Compound; Symmetry; Method; Result
Dy3Co6Sn5; Immm; r²SCAN; ΔHf -0.34 eV per atom
Pd-Cu-Ag compound Pd₉Cu₂Ag; P4/mmm; r²SCAN; computed VBM–CBM gap 0.00 eV